DFT results

* tetragonal Au₅Ba₈F [I4̄]: r2SCAN meta-GGA formation energy from the elements -0.94 eV per atom
* orthorhombic BMnZn [Cmcm]: r2SCAN meta-GGA formation energy from the elements -0.22 eV per atom
* monoclinic Au₂GdO₁₆S₄ [C2/m]: r2SCAN meta-GGA formation energy from the elements -1.43 eV per atom
* In6Te7 [P21/m]: r2SCAN+rVV10 formation energy from the elements -0.38 eV per atom
* Rb2KMnO4 [Imm2]: r2SCAN+U formation energy from the elements -1.74 eV per atom
* tetragonal Hf₂LaPd₉ [P4/mmm]: r2SCAN meta-GGA formation energy from the elements -0.85 eV per atom
* trigonal At₆Li₂Pu [P3̄1m]: r2SCAN+rVV10 formation energy from the elements -1.00 eV per atom
* trigonal N₂STi₂ [P3̄m1]: r2SCAN meta-GGA formation energy from the elements -1.59 eV per atom